First-principles data

Calculations on dyscrasite (Ag$_3$Sb) in Pmm2, orthorhombic with LDA (remark: doubtful: it includes the strain energy of another functional's geometry) yield a total-energy difference E − E_Pmmn of 52.14 meV/atom.